Simulation summary

Formula	Space group	Case	Method	Result
Mg3Ti2O7	Cmc21, #36	+1.2% (001) biaxial strain	PET-MAD-S 1.6 (machine-learned potential)	strain energy 2.754 meV/atom; average in-plane stress (σ_xx + σ_yy)/2 (tensile > 0) 3.586 GPa
ordered Ge0.375Si0.625	P3m1, #156	-	DFT (PBE)	average volume per atom 21.5 Å³ per atom
NiPtAu2	P-6m2	-	DFT (r2SCAN)	magnetization M 0.20 Bohr magnetons per atom
AgCu	P4/mmm, #123	ε_[001] = +3%, uniaxial	DFT (PBEsol)	average volume per atom 14.1 Å³ per atom